At the DFT (PBE) level, hexagonal Ag9InSn2 (space group P-6m2) ((11-20)-plane biaxial strain: -1.2%) shows a volume of 19.9 A^3/atom.
At the DFT (PBE) level, tetragonal CrCuHgZn (space group P4mm) (8 GPa) shows a total magnetic moment per atom of 0.82 μB per atom.
At the DFT (PBEsol) level, spinel LiV2O4 (uniaxial [001] strain of -1.5%) shows a total magnetic moment per atom of 0.36 μB per atom.
Experiment gives CoSi2 (Fm-3m) a = 5.364 Å (cubic) and a density of 4.94 g/cm³ (fluorite, pycnometry). According to DFT (PBE), fluorite-type CoSi2 (space group Fm-3m) has an a-axis length of 5.360 angstrom, a theoretical density of 4.965 g/cc, a mean nearest-neighbour (NN) spacing of 2.321 angstrom, a smallest first-neighbour distance of cobalt of 2.321 angstrom and a first-shell Co bond distance (max.) of 2.321 angstrom.
According to GFN1-xTB (tight binding), tetragonal Si2GeC (space group P-4m2) (uniaxial [110] strain of +0.8%) has a volume of 16.3 A^3/atom.
At the PET-OMat-S (machine-learned potential) level, monoclinic LaLuY2O6 (space group Pm) (uniaxial [010] strain of -2%) shows a volume of 14.2 A^3/atom.
At the DFT-LDA level, YNi4B (space group P6/mmm) (+1.2% biaxial strain in the (10-10) plane) shows a DOS within ~0.4 eV of E_F of 0.555 states/eV per atom, an energy difference ΔE with respect to the unstrained lattice of 3.763 meV atom⁻¹ and a mean in-plane normal stress in the tension-positive convention of 4.188 GPa.
According to optB88-vdW, trigonal Ge2Ga2Te5 (space group P-3m1) has a DOS within ~0.2 eV of E_F of 0.408 states/eV per atom.
When WO3 (P21/c) is measured, the formation enthalpy is -201.45 kcal/mol (298 K, yellow form). According to WC, tetragonal WO3 (tungstic oxide) (space group P-421m) has an E_f of -2.24 eV per atom.
According to PET-OMat-S (machine-learned potential), tetragonal WMoO6 (space group P4mm) ((001)-plane biaxial strain: -1.6%) has an energy difference ΔE with respect to the unstrained lattice of 9.531 meV atom⁻¹ and a mean in-plane normal stress in the tension-positive convention of -6.592 GPa.
At the HSE06@PBE level, CdHgBe2S4 (space group P3m1) (-0.75% uniaxial strain along [0001]) shows a computed E_g (direct) of 1.981 eV.
At the DFT (PBE) level, tetragonal AgCu2AuSn2 (space group I4mm) ((100)-plane biaxial strain: +1%) shows a volume of 19.1 A^3/atom.